DFT results

Task: estimate the r²SCAN result for Au substituting for W in WGe2 (I4/mmm) (1 in 9).
Answer: ΔE_sub 2.4 eV